DFT results

Rh3Zn (P4/mmm) (on the lattice of Cu3Zn) was studied in DFT-r2SCAN, where its electron-phonon resistivity at 300 K equals 7.8 micro-ohm cm. Within DFT-r2SCAN, Nb6IrSn (Pm-3, no. 200) (remark: doubtful) is found to have an electron-phonon resistivity at 300 K of 132.0 micro-ohm cm. Within DFT-PBEsol, TiNb2N3 (Cm, no. 8) is found to have an electron-phonon resistivity at 300 K of 27.8 micro-ohm cm. Hf4GaP (I422, no. 97) was studied in DFT-r2SCAN, where its electron-phonon resistivity at 300 K equals 30.6 micro-ohm cm. Within DFT-r2SCAN, IrRh (Pmmn, no. 59) is found to have an electron-phonon resistivity at 300 K of 6.5 micro-ohm cm. Within DFT-r2SCAN, Ta2Zr2VN5 (P-6m2) (on the lattice of Ta2Nb2VN5) is found to have an electron-phonon resistivity at 300 K of 36.6 micro-ohm cm. TaMoSi (Fmmm, no. 69) was studied in DFT-PBEsol, where its electron-phonon resistivity at 300 K equals 53.4 micro-ohm cm. Within DFT-PBEsol, Ti2SiGe3 (C2, no. 5) is found to have an electron-phonon resistivity at 300 K of 12.9 micro-ohm cm. Within DFT-r2SCAN, YCuIn (C2/m, no. 12) is found to have an electron-phonon resistivity at 300 K of 31.7 micro-ohm cm. Within DFT-PBEsol, IrPtSi2 (Pmc21) is found to have an electron-phonon resistivity at 300 K of 24.5 micro-ohm cm. Zr2BTe (R-3m) was studied in DFT-PBEsol, where its electron-phonon resistivity at 300 K equals 29.0 micro-ohm cm. Within DFT-r2SCAN, Sc2N (I41/amd, no. 141) is found to have an electron-phonon resistivity at 300 K of 97.1 micro-ohm cm. Ti3TaC2As2 (P3m1, no. 156) was studied in DFT-PBEsol, where its electron-phonon resistivity at 300 K equals 53.5 micro-ohm cm. Ni2CuAl4 (I4/mmm, no. 139) was studied in DFT-r2SCAN, where its electron-phonon resistivity at 300 K equals 7.6 micro-ohm cm. Within DFT-r2SCAN, ZrAgAl2 (P4/mmm, no. 123) (lattice parameters set to ZrCuAl2 values) is found to have an electron-phonon resistivity at 300 K of 10.9 micro-ohm cm. Within DFT-PBEsol, Zr3Ti3CuSe2 (P-62m, no. 189) is found to have an electron-phonon resistivity at 300 K of 47.2 micro-ohm cm. Ni3Sb (I4/mmm, no. 139) was studied in DFT-PBEsol, where its electron-phonon resistivity at 300 K equals 13.3 micro-ohm cm. Pt3In (P63/mmc, no. 194) was studied in DFT-r2SCAN, where its electron-phonon resistivity at 300 K equals 38.7 micro-ohm cm. Within DFT-r2SCAN, SrNiGa3 (I4mm) is found to have an electron-phonon resistivity at 300 K of 18.9 micro-ohm cm. PtPdAgIn (Pmmm, no. 47) was studied in DFT-r2SCAN, where its electron-phonon resistivity at 300 K equals 8.9 micro-ohm cm. ScAuAg2 (P4mm) was studied in DFT-r2SCAN, where its electron-phonon resistivity at 300 K equals 13.9 micro-ohm cm. Ti2Nb2C3 (I4/mmm, no. 139) was studied in DFT-r2SCAN, where its electron-phonon resistivity at 300 K equals 32.1 micro-ohm cm. MgSc2Cd (P4/mmm) was studied in DFT-PBEsol, where its electron-phonon resistivity at 300 K equals 35.5 micro-ohm cm. MgAl4 (I4/m) was studied in DFT-PBEsol, where its electron-phonon resistivity at 300 K equals 4.2 micro-ohm cm. Mg3GaO (Pm-3m) was studied in DFT-r2SCAN, where its electron-phonon resistivity at 300 K equals 11.2 micro-ohm cm. Hf2V3Rh (R-3m, no. 166) was studied in DFT-PBEsol, where its electron-phonon resistivity at 300 K equals 30.4 micro-ohm cm. Within DFT-r2SCAN, RhCu2Al4 (R-3m, no. 166) is found to have an electron-phonon resistivity at 300 K of 14.7 micro-ohm cm. HfTi5C6 (P-3m1) was studied in DFT-r2SCAN, where its electron-phonon resistivity at 300 K equals 13.7 micro-ohm cm. ZrInGa2 (I-4m2) was studied in DFT-PBEsol, where its electron-phonon resistivity at 300 K equals 11.8 micro-ohm cm. Within DFT-r2SCAN, MgHfIrRh (F-43m) is found to have an electron-phonon resistivity at 300 K of 9.1 micro-ohm cm. ScRuGa (Cmcm) was studied in DFT-r2SCAN (remark: doubtful), where its electron-phonon resistivity at 300 K equals 56.0 micro-ohm cm. AgTaW2Mo4 (P4/mmm, no. 123) was studied in DFT-PBEsol, where its electron-phonon resistivity at 300 K equals 24.8 micro-ohm cm.